Calculated properties

Ba3O9RaTa2 (P-3m1) | HSE | net moment: 0.0 μB/atom
CaO2 (I4/mmm) | r²SCAN | volume: 12 Å³/atom